DFT results

Task: estimate the r2SCAN meta-GGA result for antimony at the (10$\bar{1}$2)[1$\bar{2}$10] symmetric tilt grain boundary in hcp ruthenium (Γ = 1/0.69 atoms/nm²) (remark: this method missed its lab check).
Answer: minimum segregation energy over all sites, relative to a substitutional site in bulk Ru (negative if bound) -0.37 eV